| Compound | Method | Remark | d_TS(ad–W), shortest, lowest-barrier hop [angstrom] | Height above the topmost atom of the clean surface at the saddle point of the lowest-barrier hop [angstrom] | q_Bader at the saddle point of the easiest hop [e] | Absolute Hirshfeld spin moment of the adatom at the saddle point of the easiest hop [Bohr magnetons] |
|---|---|---|---|---|---|---|
| single adatom of Cu on W(110) with one quarter of its top-layer sites taken by Ir | r2SCAN+rVV10 | the added element's arrangement is assumed | 2.47 | 2.02 | -0.15 | 0.00 |